Formula & Space group & Case & Theory & Remark & Result \\
\hline
Ti6Ir5 & Cmmm & neutral Ir interstitial, 33-atom cell & r2SCAN+SOC & - & mean density of states in a window of roughly ±0.4 eV centred on E$_F$ 0.775 states/eV per atom \\
ordered SrAg$_2$Te$_{1.5}$S$_{0.5}$ & Amm2 & - & DFT-PBEsol & doubtful: it relaxed to a cell whose proportions differ from the given one's by over 8% & ΔH$_f$ -0.68 eV per atom \\